Formula, Symmetry, System, Method, IP [eV]
Ag3Cu3P2S8 (01-1) surface, P1, "terminated by Ag over S, from the bulk band edges", DFT-r2SCAN, 5.29